Calculated properties

Within r2SCAN+rVV10, the band of the antisymmetric Si-C stretch of CH3 bonded to Si (mixed with the rock of CH3 bonded to Si; skeletal bend at Si bonded to two C, N and O; one mode per cell) at the reacting site after the step O-H* + SiMe3(NC4H8) → O-SiMe2(NC4H8)* + CH4 on (101) surface of α-cristobalite SiO2 with 4.9 Q³ silanols/nm² (cell area 1.6 nm²) (remark: not checked against measurements; the product may have lower forms) is found to have a surface-normal component of the infrared intensity per cell of 1.8 km/mol.
The band of the symmetric C-H stretch of CH3 bonded to N (5 modes per cell) at the reacting site after the step HfCp(NMe2)3 → Hf(C5H5)(NMe2)2* + NMe2* on clean Si(100)-p(2×2) with buckled dimers (cell area 1.2 nm²) was studied in rev-vdW-DF2 (remark: not checked against measurements; the product may have lower forms), where its surface-normal component of the infrared intensity per cell equals 78 km/mol.